Simulation summary

compound; symmetry; method; result
BrCs₃I; P2₁/m; r²SCAN+rVV10; "5p-projected electron count per Cs site in the occupied bands 6.0; barycentre of the filled part of the Cs 5p band referenced to the Fermi energy -11.08 eV; 5p-projected electron count per I site in the occupied bands 5.8; barycentre of the filled part of the I 5p band referenced to the Fermi energy -4.43 eV; 4p-projected electron count per Br site in the occupied bands 5.8; barycentre of the filled part of the Br 4p band referenced to the Fermi energy -4.96 eV"
GeHfPt; Pnma; DFT (r2SCAN); "5d-projected electron count per Hf site in the occupied bands 3.1; barycentre of the filled part of the Hf 5d band referenced to the Fermi energy -3.01 eV; 5d-projected electron count per Pt site in the occupied bands 8.9; barycentre of the filled part of the Pt 5d band referenced to the Fermi energy -4.34 eV; 4s-projected electron count per Ge site in the occupied bands 1.3; barycentre of the filled part of the Ge 4s band referenced to the Fermi energy -10.11 eV"
C₃P₃Ti₄W₂; C2/c; DFT (r2SCAN); "3d-projected electron count per Ti site in the occupied bands 2.9; barycentre of the filled part of the Ti 3d band referenced to the Fermi energy -3.23 eV; 5d-projected electron count per W site in the occupied bands 4.9; barycentre of the filled part of the W 5d band referenced to the Fermi energy -4.16 eV; 2p-projected electron count per C site in the occupied bands 3.3; barycentre of the filled part of the C 2p band referenced to the Fermi energy -4.56 eV"
BiCaCl₆Rb; P-31c; r²SCAN+rVV10; "4p-projected electron count per Rb site in the occupied bands 6.0; band center ε_4p − E_VBM of occupied Rb states -8.51 eV; 6s-projected electron count per Bi site in the occupied bands 2.0; band center ε_6s − E_VBM of occupied Bi states -8.56 eV; 6p-projected electron count per Bi site in the occupied bands 1.8; 3p-projected electron count per Cl site in the occupied bands 5.6"
LaMg2In2; P4/nmm; DFT (r2SCAN); "5p-projected electron count per In site in the occupied bands 2.9; barycentre of the filled part of the In 5p band referenced to the Fermi energy -1.82 eV"
Li₄O₆PtRu; C2; DFT (r2SCAN); "5d-projected electron count per Pt site in the occupied bands 7.7; band center ε_5d − E_VBM of occupied Pt states -4.75 eV; 4d-projected electron count per Ru site in the occupied bands 5.9; band center ε_4d − E_VBM of occupied Ru states -3.88 eV; 2p-projected electron count per O site in the occupied bands 5.0; band center ε_2p − E_VBM of occupied O states -4.41 eV"
Ho2FeC4; Ibam; DFT (r2SCAN); "5d-projected electron count per Ho site in the occupied bands 1.9; barycentre of the filled part of the Ho 5d band referenced to the Fermi energy -3.87 eV; 3d-projected electron count per Fe site in the occupied bands 6.8; barycentre of the filled part of the Fe 3d band referenced to the Fermi energy -2.13 eV; 2p-projected electron count per C site in the occupied bands 3.2; barycentre of the filled part of the C 2p band referenced to the Fermi energy -4.79 eV"
In₅SnSr₆; Cmmm; DFT (r2SCAN); "5p-projected electron count per Sn site in the occupied bands 3.7; barycentre of the filled part of the Sn 5p band referenced to the Fermi energy -1.44 eV"